First-principles data

* VZrC2 (space group R-3m), uniaxial strain ∥ [11-20]: -3.6%, transverse dimensions constant: PET-OMAD-S (machine-learned potential) strain-induced change in total energy 21.50 meV/atom, uniaxial normal stress (compression negative) -18.86 GPa
* 2H-aluminium nitride, (10-10) biaxial strain, ε∥ = +1.6%, ε⊥ = 0: MEAM (force field) strain-induced change in total energy 8.310 meV/atom, average in-plane stress (tensile positive) 7.678 GPa
* Mo2W (space group P-3m1), uniaxial strain ∥ [0001]: +1.5%: EAM (force field) strain-induced change in total energy 3.529 meV/atom, uniaxial normal stress (compression negative) 4.697 GPa
* zinc dichloride, sheet, ε_biax = +2% in plane: r²SCAN+D3(BJ) strain-induced change in total energy 3.719 meV/atom, avg. in-plane σ2D (tension > 0) 1.245 N/m
* ZrCs2F4Br2 (space group P4/mmm), uniaxial strain ∥ [001]: +2%, transverse dimensions constant: PBE strain-induced change in total energy 0.472 meV/atom, uniaxial normal stress (compression negative) 0.268 GPa
* NiAs-type BaO (space group P63/mmc), -1.6% uniaxial strain along [1-100]: PBEsol strain-induced change in total energy 1.296 meV/atom, uniaxial normal stress (compression negative) -1.172 GPa
* InAg3 (space group P-3m1), -2.4% (0001) biaxial strain: LDA strain-induced change in total energy 14.10 meV/atom, average in-plane stress (tensile positive) -5.580 GPa
* Ta2HfMgO8 (space group C2), uniaxial strain ∥ [001]: +1%, transverse dimensions constant: PBE strain-induced change in total energy 1.257 meV/atom, uniaxial normal stress (compression negative) 3.923 GPa